r2SCANh predicts that Ca4Si2SeS7 (space group Pm) (remark: doubtful: it includes the strain energy of another functional's geometry) has a formation energy referenced to the Ama2 phases of Ca2SiS4 and Ca2SiSe4 of 13.21 meV/atom.